Compound	Symmetry	Method	Conduction-band effective mass parallel to the ab plane [m0]	m_e*[001] [m0]
rhombohedral K4Sm3BiS8	R-3m	r2SCAN+rVV10	0.64	0.80